Computed values

Q: What does r2SCAN meta-GGA give for La3Pd4Ga4 in Immm?
A: The L* is 75, the a* coordinate in CIELAB color space is 4, the CIELAB b* is 6 and the chroma in the CIE L*a*b* colour space is 7.

Task: estimate the r2SCAN meta-GGA result for Y4Ni3Ag in Pmm2.
Answer: L* 80, a* coordinate in CIELAB color space -1, CIELAB b* 3 and chroma in the CIE L*a*b* colour space 3

Q: What does r2SCAN meta-GGA give for Sc4Pd2AuZn in R-3m?
A: The L* is 68, the a* coordinate in CIELAB color space is 12, the CIELAB b* is 17 and the chroma in the CIE L*a*b* colour space is 20.

Task: estimate the r2SCAN meta-GGA result for Ni2SeS in Cmm2.
Answer: L* 74, a* coordinate in CIELAB color space 5, CIELAB b* 2 and chroma in the CIE L*a*b* colour space 5

Task: estimate the r2SCAN meta-GGA result for Cu4Ca3Si4 in Immm.
Answer: L* 75, a* coordinate in CIELAB color space 2, CIELAB b* 5 and chroma in the CIE L*a*b* colour space 6

Q: What does r2SCAN meta-GGA give for RuNiP6 in C2/m?
A: The L* is 74, the a* coordinate in CIELAB color space is 1, the CIELAB b* is -2 and the chroma in the CIE L*a*b* colour space is 2.

Q: What does r2SCAN meta-GGA give for ScRh3Zn2 in P-3m1?
A: The L* is 76, the a* coordinate in CIELAB color space is 5, the CIELAB b* is 3 and the chroma in the CIE L*a*b* colour space is 6.

Task: estimate the r2SCAN meta-GGA result for Pd5RhMg6 in Cmmm.
Answer: L* 83, a* coordinate in CIELAB color space 0.00, CIELAB b* 6 and chroma in the CIE L*a*b* colour space 6

Q: What does r2SCAN meta-GGA give for In2PdCa in Cmcm?
A: The L* is 77, the a* coordinate in CIELAB color space is 0.00, the CIELAB b* is -1 and the chroma in the CIE L*a*b* colour space is 1.

Q: What does r2SCAN meta-GGA give for Ca2Pd3Al5 in Ibam?
A: The L* is 81, the a* coordinate in CIELAB color space is 1, the CIELAB b* is 12 and the chroma in the CIE L*a*b* colour space is 12.

Task: estimate the r2SCAN meta-GGA result for Au8Ag6Pt in R-3.
Answer: L* 83, a* coordinate in CIELAB color space 2, CIELAB b* 11 and chroma in the CIE L*a*b* colour space 12

Task: estimate the r2SCAN meta-GGA result for PtCuAsS2 in Cmc2_1.
Answer: L* 71, a* coordinate in CIELAB color space 2, CIELAB b* 1 and chroma in the CIE L*a*b* colour space 2

Q: What does r2SCAN meta-GGA give for RuZrSc2 in Imm2?
A: The L* is 76, the a* coordinate in CIELAB color space is 0.00, the CIELAB b* is -1 and the chroma in the CIE L*a*b* colour space is 1.

Task: estimate the r2SCAN meta-GGA result for Ag3Pd4Te in I4/mmm.
Answer: L* 80, a* coordinate in CIELAB color space 0.00, CIELAB b* 6 and chroma in the CIE L*a*b* colour space 6

Task: estimate the r2SCAN meta-GGA result for Au3Ag2Sb in Cmmm.
Answer: L* 86, a* coordinate in CIELAB color space 0.00, CIELAB b* 4 and chroma in the CIE L*a*b* colour space 4

Task: estimate the r2SCAN meta-GGA result for Nb4SiC2As in P-6m2.
Answer: L* 77, a* coordinate in CIELAB color space 2, CIELAB b* 3 and chroma in the CIE L*a*b* colour space 4

Task: estimate the r2SCAN meta-GGA result for IrMo3Zr2 in P6_3/mmc.
Answer: L* 81, a* coordinate in CIELAB color space 2, CIELAB b* 0.00 and chroma in the CIE L*a*b* colour space 2

Q: What does r2SCAN+rVV10 give for Bi2MnEu in I4/mmm?
A: The L* is 69, the a* coordinate in CIELAB color space is 1, the CIELAB b* is -1 and the chroma in the CIE L*a*b* colour space is 2.

Task: estimate the r2SCAN meta-GGA result for Ce7Ni3 in P63mc.
Answer: L* 81, a* coordinate in CIELAB color space 2, CIELAB b* -1 and chroma in the CIE L*a*b* colour space 2

Task: estimate the r2SCAN meta-GGA result for TiNi9Sb2 in P4/mmm.
Answer: L* 80, a* coordinate in CIELAB color space 3, CIELAB b* 1 and chroma in the CIE L*a*b* colour space 3

Task: estimate the r2SCAN+rVV10 result for Y2CoC in Immm.
Answer: L* 74, a* coordinate in CIELAB color space -1, CIELAB b* 7 and chroma in the CIE L*a*b* colour space 7

Q: What does r2SCAN+rVV10 give for La4SiSeS2 in P2/m?
A: The L* is 58, the a* coordinate in CIELAB color space is 4, the CIELAB b* is 2 and the chroma in the CIE L*a*b* colour space is 5.

Q: What does r2SCAN meta-GGA give for TiZr8 in I4/mmm?
A: The L* is 79, the a* coordinate in CIELAB color space is 3, the CIELAB b* is 3 and the chroma in the CIE L*a*b* colour space is 4.

Task: estimate the r2SCAN meta-GGA result for BiIn4Mg5 in P4/mmm.
Answer: L* 91, a* coordinate in CIELAB color space 0.00, CIELAB b* 2 and chroma in the CIE L*a*b* colour space 2

Task: estimate the r2SCAN meta-GGA result for RhV3Zr2 in R-3m.
Answer: L* 83, a* coordinate in CIELAB color space 0.00, CIELAB b* 7 and chroma in the CIE L*a*b* colour space 7

Task: estimate the r2SCAN meta-GGA result for Ba2GeSi in Amm2.
Answer: L* 71, a* coordinate in CIELAB color space -3, CIELAB b* -3 and chroma in the CIE L*a*b* colour space 4

Task: estimate the r2SCAN meta-GGA result for Mg2NiSn2 in C2/m.
Answer: L* 81, a* coordinate in CIELAB color space -1, CIELAB b* 1 and chroma in the CIE L*a*b* colour space 1

Q: What does r2SCAN meta-GGA give for HfTi2Zn in P4/mmm?
A: The L* is 80, the a* coordinate in CIELAB color space is 0.00, the CIELAB b* is 6 and the chroma in the CIE L*a*b* colour space is 6.

Task: estimate the r2SCAN meta-GGA result for SrAu4Ga8Si in P4mm.
Answer: L* 82, a* coordinate in CIELAB color space 0.00, CIELAB b* -4 and chroma in the CIE L*a*b* colour space 4

Q: What does r2SCAN meta-GGA give for IrCo in R-3m?
A: The L* is 88, the a* coordinate in CIELAB color space is 0.00, the CIELAB b* is 5 and the chroma in the CIE L*a*b* colour space is 5.

Q: What does r2SCAN meta-GGA give for PtLu in Pnma?
A: The L* is 73, the a* coordinate in CIELAB color space is 5, the CIELAB b* is -2 and the chroma in the CIE L*a*b* colour space is 5.

Q: What does r2SCAN+rVV10 give for AlY4Te3 in Cmmm?
A: The L* is 63, the a* coordinate in CIELAB color space is 1, the CIELAB b* is 5 and the chroma in the CIE L*a*b* colour space is 5.